| Crystal | System | Functional | Remark | Result |
|---|---|---|---|---|
| In-Ga-Zn oxide (amorphous, 2:2:1 metal atomic ratio) | O atom (bonded to 2 In and 2 Zn; 3.12 Å from the defect) at interstitial H (charge +1; as a hydroxyl; nearest metals Zn at 2.3 Å, In at 2.5 Å, Zn at 2.6 Å, In at 2.6 Å and In at 2.8 Å) | r2SCAN meta-GGA | such values missed their lab check; a learned potential made the glass | oxygen-17 quadrupolar coupling C_Q 1.52 MHz; EFG asymmetry parameter η 0.60 |
| a-SiOC (9 at.% C, H-free, Si42C10O64 supercell) | reaction Si-O + H2O → Si-OH + H-O of one molecule with one Si-O bond, at one 1.63 Å bond picked as typical, with the attacked Si bonded to 3 O and 1 C, and the leaving O to 2 Si at an angle of 139° to the bond | transition-state theory on r²SCAN+rVV10 | not checked against measurements; the glass is a bond-switching model; other bonds change too; the highest of 3 saddles; includes the molecule's move from another atom, where it may react more easily; rough, as the saddle's unstable mode wasn't resolved; no tunnelling or back reaction | log10 of the frequency factor in s⁻¹ at 25 °C, zero-point term included 13.6; base-10 logarithm of the unimolecular rate constant in s⁻¹ for reaction of the pre-reactive complex at 400 °C 2.2; log10 of the frequency factor in s⁻¹ at 400 °C, zero-point term included 13.3; base-10 logarithm of the unimolecular rate constant in s⁻¹ for reaction of the pre-reactive complex at 900 °C 6.9; log10 of the frequency factor in s⁻¹ at 900 °C, zero-point term included 13.3 |
| gas-phase reaction Al(MeCp)Cl2 → AlCl2 + MeCp | - | r²SCAN+rVV10//PBE0-D3(BJ) | not checked against measurements | ΔrH(298 K) 315.9 kJ/mol |
| the aqueous cleavage of the Si-Ge bond of SiH2(GeH3)-GeH3 (a cluster model of SiGe) by F⁻ with NH4⁺ | 3 further explicit waters, etchant at 1 mol/L, its parts already together, direct path with no adduct | r²SCAN-D4/SMD//B3LYP-D4 | this method missed its lab check; no saddle was found, so a constrained structure stands in for it | relative Gibbs free energy of TS1 (Si-F bond making, Si-Ge bond breaking, 25 °C, separated reactants = 0) 102.7 kJ/mol; ΔG‡(TS2) with respect to the separated reactants for Si–O bond formation at 25 °C 84.0 kJ/mol |